Simulation summary

1. CaMgS2 [No. 123]: revTPSS mh* (harmonic average over directions) 0.467 m_e
2. AlB3N4 [No. 160], external pressure of 1.5 GPa: LAK mh* (harmonic average over directions) 0.852 m_e